Computed values

| compound | case | method | remark | result |
|---|---|---|---|---|
| clean AlN(10-10) | surface Al atom (bonded to 3 N, and to O of the adsorbate; level with the adsorbate-free surface's top heavy atom) beside intact adsorbed HCOOH, coverage 1.08 per nm² | HSE06 ΔSCF on r2SCAN+rVV10 geometries | its lab check passed, but had no case like this; its calibration, in a metal, may not carry over; at best metastable, as a reacted form is lower | Al 2p3/2 XPS binding energy referred to the vacuum level of the surface before adsorption and calibrated to a single measured peak 77.97 eV |
| P migration along the Σ5 (210)[001] symmetric tilt grain boundary in fcc Cu | - | DFT-PBEsol | the same calculation in r2SCAN missed its lab check | segregation energy, E_seg, with respect to the most stable bulk site in Cu (negative for attraction) -0.85 eV |
| low quartz (silica) | complex of substitutional P on the Si site and the O vacancy, net spin 1 μB at charge +2 and 0 μB at charge +1, in a metastable form at charge +1 | DD-r2SCAN | such values missed their lab check | relaxation energy in charge state +2, from the equilibrium geometry of charge state +1 1.88 eV; Huang–Rhys factor in charge state +2, starting from the geometry of charge state +1 35; ħω_eff, charge state q = +2, along the +2/+1 configuration coordinate 47 meV; relaxation energy in charge state +1, from the equilibrium geometry of charge state +2 2.10 eV; Huang–Rhys factor in charge state +1, starting from the geometry of charge state +2 36; ħω_eff, charge state q = +1, along the +2/+1 configuration coordinate 53 meV |
| zinc selenide (ZnSe) | substitutional Hf on the Zn site | DFT-HSE06 | - | zero-phonon transition energy for hole capture by the q = +1 defect 1.76 eV; Franck–Condon shift for hole capture at charge +1 0.31 eV; mean phonon energy ħω for hole capture at q = +1 25 meV; lower bound on the electron–phonon coupling strength (Huang–Rhys S) for hole capture at defect charge +1 12.5; classical activation energy for non-radiative capture of a hole by the defect with charge +1 1.70 eV; Eem (radiative h⁺ capture, initial charge +1) 1.45 eV |